Calculated properties

Nb-Mo-Ru compound Nb$_4$Mo$_3$Ru$_7$ in P2/m, #10, W on the Mo site (8-fold site), 1 in 6; r2SCAN meta-GGA; substitution energy -0.19 eV
In$_3$S$_4$ (indium sulfide) in P-1, #2, neutral B at an interstitial site, 35-atom cell, In-rich; mBEEF (remark: doubtful: it includes the strain energy of another functional's geometry); formation energy 1.51 eV
La-Ir compound LaIr in P6$_3$/mmc, #194, (10-10) facet, 3.8 Å film; r2SCAN meta-GGA; mean distance to the nearest neighbour 2.878 Å; distance between the film's outermost nuclei 2.176 Å; shortest distance between two atoms 2.878 Å
Lu$_2$BiO$_2$ (lutetium bismuth oxide) in I4/mmm, #139, (101) facet, 3.6 Å film; r2SCAN+D3(BJ)-ATM; work function 3.69 eV
CuCd$_2$GaTe$_2$S$_2$ in C2, #5; DFT (PBEsol); hole mass (harmonic mean over directions) 0.222 m_e; energy of mixing from CuCd2GaTe4 and CuCd2GaS4 in the I-42m structure 23.73 meV/atom
ordered Ag$_2$Cd$_{0.5}$Hg$_{0.5}$SiSeTe$_3$ in Cm, #8; HSE06 hybrid DFT; volume 30.2 Å³/atom
Mg$_2$NiSi (magnesium nickel silicide) in P6$_3$/mmc, #194, (11-20) facet, 8.2 Å film; HISS; density of states within about 0.2 eV of the Fermi level 0.202 states/eV per atom
Mn-Cu-Zn compound MnCuZn$_6$ in P4/mmm, #123; r2SCAN meta-GGA; lattice constant a 3.937 Å; lattice constant c 6.978 Å
Hf-Zn-Ga compound Hf$_2$Zn$_2$Ga in Cmmm, #65; DFT (PBEsol); lowest optical phonon at the zone centre (negative if imaginary) 73.16 cm⁻¹
Zr$_3$S$_4$Te$_2$ in P3m1, #156, neutral vacancy on the S sublattice (site 2 of 4), 36-atom cell, from the pure elements; rev-vdW-DF2 (remark: doubtful: it includes the strain energy of another functional's geometry); formation energy 4.11 eV
Co5Ga3Sn2 in P21/m, neutral Sn vacancy (8-fold site), 40-atom cell; r2SCAN meta-GGA (remark: doubtful: the cells may be in different spin or electronic states, so their differences needn't come from the stated change); density of states within about 0.4 eV of the Fermi level 0.643 states/eV per atom; net spin moment of the cell 21.19 μB
Hf$_2$GeSb in R3m, #160; HSE06 hybrid DFT; density of states within about 0.4 eV of the Fermi level 0.406 states/eV per atom
NaAgGa2Te4 in I-4; r2SCAN0; volume 31.9 Å³/atom
Ru-Ir compound RuIr$_3$ in P6$_3$/mmc, #194; HSE06 hybrid DFT; computed band gap 0.00 eV
Sc-Rh-Cu-Ga compound Sc$_4$RhCu$_2$Ga in R-3m, #166, (10-10) facet, 4.0 Å film; r2SCAN+D3(BJ); surface energy 1.84 J/m2
Ca-Au-Zn compound Ca$_5$AuZn$_4$ in P4/mmm, #123, (110) facet, 5.1 Å film; r2SCAN meta-GGA; work function 2.83 eV
Co-Au-In compound CoAuIn$_3$ in P3m1, #156, (11-20) facet, 6.7 Å film; BEEF-vdW; density of states within about 0.2 eV of the Fermi level 0.677 states/eV per atom
Cs$_2$MoBr$_6$ (cesium molybdenum bromide) in Fm-3m, #225, In on the Mo site, 1 in 4; DFT (PBEsol); density of states within about 0.4 eV of the Fermi level 0.336 states/eV per atom; spin polarisation near the Fermi level 96.94 %; net spin moment of the cell 5 μB; largest spin moment on one atom 1.281 μB
Au-Sn compound Au$_2$Sn$_3$ in P6$_3$/mmc, #194; PET-MAD-S 1.6 (machine-learned potential); volume 24.3 Å³/atom
ordered Ga$_{0.25}$Al$_{0.75}$As in Cm, #8, neutral interstitial As, 32-atom cell; TASK; net spin moment of the cell 1 μB; largest spin moment on one atom 0.286 μB
fluorite-type PtSn$_2$ in Fm-3m, #225, Sb on the Pt site, 1 in 8; DFT (PBEsol) (remark: doubtful); density of states within about 0.4 eV of the Fermi level 0.492 states/eV per atom
Ag-Zn-In compound Ag$_4$ZnIn$_2$ in C2/m, #12, (100) facet, 11.9 Å film; HSE06 hybrid DFT; work function 3.88 eV
Hf$_2$RuGe$_2$ (hafnium ruthenium germanide) in P4/mbm, #127, neutral vacancy on the Hf sublattice, 30-atom cell; DFT-LDA; density of states within about 0.4 eV of the Fermi level 0.493 states/eV per atom
NbW4S8Se2 in Cm, sheet, 1 layer; r2SCAN meta-GGA; density of states within about 0.2 eV of the Fermi level 0.238 states/eV per atom